Calculated properties

When Hg3PO4Cl (P2_13) is calculated with r2SCAN, the energy above hull (E_hull) is 6 meV per atom, the cohesion energy is 3.21 eV/atom, the D_calc is 8.36 g cm⁻³ and the formation energy per atom including spin-orbit coupling is -1.272 eV/atom.